First-principles data

We ran HSE06 on the (010) face of Sc3Co2Si4 in C2/m (t_film = 5.8 Å) and found that its work function is 4.18 eV.
When the (10-11) face of MgNi2In4 in R-3m (t_film = 7.4 Å) is calculated with HSE12s (remark: doubtful: it includes the strain energy of another functional's geometry), the surface energy is 0.86 J/m².
We ran HISS+SOC on the (100) face of zircon-type BiVO4 (t_film = 11.0 Å) and found that its ionization potential is 8.67 eV.
We ran r²SCAN on a thin (001)-oriented layer of MgY2Se3 (roughly 9 angstroms thick, using the ordered phase's crystallographic axes, outermost yttrium atoms replaced by scandium) and found that its calculated band gap is 0.00 eV.